DFT results

DFT (PBEsol) run on Zr2CdC (P63/mmc, No. 194) finished: volume = 17.8 Å³ per atom
PET-OMAD-S (machine-learned potential) run on Pd3Pt5 (Amm2, No. 38) finished: shear modulus (Hill average) = 48.47 GPa, Young's modulus (Hill average) = 136.3 GPa, highest zone-centre vibration of the computed cell = 221.6 cm⁻¹, Poisson's ratio (Hill average) = 0.406, longitudinal speed of sound in a polycrystal = 4.123 km/s, transverse speed of sound in a polycrystal = 1.637 km/s
DFT (LDA) run on Rb2K3LiO2Te (Pmm2, No. 25) finished: theoretical band gap = 0.92 eV
PET-MAD-S 1.6 (machine-learned potential) run on zinc-blende CdTe (F-43m, No. 216), [111] axis strained uniaxially by -0.5% finished: energy relative to the unstrained cell = 0.157 meV/atom, uniaxial stress, positive in tension = -0.253 GPa
DFT (PBEsol) run on hexagonal diamond Si, (10-10)-plane biaxial strain: -1.5% finished: energy relative to the unstrained cell = 6.245 meV/atom, mean in-plane stress, positive in tension = -3.237 GPa
DD-r²SCANH run on calcium ferrite-type SrIn2O4, +2.4% strain along [001], no Poisson relaxation finished: theoretical band gap = 4.35 eV [observed: unstrained SrIn2O4 (tunnel structure, Pnma): band gap 3.6 eV]
HSEsol run on Sr2Pt2Si3Ge3 (C2, No. 5) finished: volume = 19.0 Å³ per atom
hybrid DFT (HSE06) run on Na2InGaS4 (I-42m) finished: lowest optical phonon at the zone centre (negative if imaginary) = 78.99 cm⁻¹
DFT (r2SCAN) run on CaZrN2 (R-3m) finished: volume = 13.3 Å³ per atom
PET-OMat-S (machine-learned potential) run on HfTiMoCu (F-43m, No. 216) finished: shear modulus (Hill average) = 56.46 GPa, Young's modulus (Hill average) = 149.7 GPa, elastic constant C11 = 205.3 GPa, elastic constant C12 = 112.2 GPa, elastic constant C44 = 64.23 GPa, Poisson's ratio (Hill average) = 0.326
DFT (PBEsol) run on HfRuCuSi2 (I-4m2, No. 119) finished: elastic constant C33 = 298.0 GPa, elastic constant C44 = 71.74 GPa, Poisson's ratio (Hill average) = 0.336, longitudinal speed of sound in a polycrystal = 5.545 km/s, transverse speed of sound in a polycrystal = 2.756 km/s, elastic Debye temperature = 378.9 K
hybrid DFT (HSE06) run on MgBeZn2Se4 (R3m, No. 160) finished: volume = 22.4 Å³ per atom